| formula | symmetry | case | method | remark | result |
|---|---|---|---|---|---|
| Au2Cu3InSn6 | R-3, rhombohedral | (11-20)-oriented surface, d_slab = 11.2 Å | HSE12s | - | work function 4.29 eV |
| MgGa | Cmcm, orthorhombic | In atom occupying a Mg lattice site (In_Mg), substituted fraction x = 1/12 | r2SCAN meta-GGA | - | substitution energy 0.42 eV |
| MgAl2O4 | Cmcm | Pt substituting for Al, 1 in 12 | DD-RSH-CAM | - | computed widest gap near the Fermi level 4.671 eV; computed gap between filled and empty levels 4.671 eV; net spin moment of the cell 1 μB; largest spin moment on one atom 0.629 μB |
| CaScSe2 | - | (100) slab, film thickness ~8 Å, {110}-oriented with respect to the parent cubic axes, Sr in place of the outermost Ca | DFT-LDA | - | computed band gap 0.00 eV |
| Sc3Ti2TaN6 | C2/m, monoclinic | W atom occupying a Ti lattice site (W_Ti), substituted fraction x = 1/6 | DFT (PBEsol) | - | substitution energy 3.09 eV |
| Sc8Si3Te4Se | R-3m, rhombohedral | Mo atom occupying a Sc lattice site (Mo_Sc) (next to 3 Si and 3 Te), substituted fraction x = 1/16 | r2SCAN meta-GGA | - | density of states within about 0.4 eV of the Fermi level 0.387 states/eV per atom |
| LaTlSe2 | R-3m, rhombohedral | neutral Se-on-Tl antisite defect (Se_Tl), 28-atom host supercell | r2SCAN meta-GGA | doubtful: two programs disagree under PBEsol | largest spin moment on one atom 1.269 μB |
| Rb2CdCl2Br2 | I4/mmm, tetragonal | (0 0 1)-oriented surface, d_slab = 8.4 Å | BEEF-vdW | doubtful: it includes the strain energy of another functional's geometry | surface energy 0.13 J/m2 |